First-principles data

crystal, space group, theory, result
Ba2LaInO5, No. 111, r2SCAN, theoretical density 5.88 g/cm^3; energy above the convex hull of competing phases 120 meV per atom; E_coh per atom 5.42 eV/atom
NaBaCl3, No. 63, r2SCAN+rVV10, theoretical density 3.32 g/cm^3; energy above the convex hull of competing phases 33 meV per atom; E_coh per atom 4.10 eV/atom
Lu2GaNbO6, No. 14, r2SCAN, E_f -2.9 eV/atom
BiMg2AlO6, R3, Slack's formula on r2SCAN's elastic constants, lattice thermal conductivity at room temperature from the Slack model 18.5 W m-1 K-1
AgSnTe2, R-3m, r2SCAN, E_f -0.2 eV/atom
Rb2LiAgCl6, No. 139, HSEsol, calculated bandgap 1.5 eV
ZnBe2N2, No. 164, PBEsol, theoretical density 4.47 g/cm^3
KLiS, No. 129, HSEsol, V/N 21 Å³/atom